Task: estimate the DFT (PBEsol) result for tetratantalum hafnium pentacarbide (space group No. 71) (+0.5% uniaxial strain along [001]).
Answer: average DOS within approximately ±0.2 eV of the Fermi level 0.269 states/eV per atom

Q: What does DFT (PBEsol) give for TaZrC2 (space group No. 166) (+2% uniaxial strain along [0001])?
A: The average DOS within approximately ±0.2 eV of the Fermi level is 0.288 states/eV per atom, the avg. Fermi velocity v_F is 7.220 10⁵ m/s, the energy difference ΔE with respect to the unstrained lattice is 6.206 meV per atom and the σ_uniaxial (tensile > 0) is 8.643 GPa.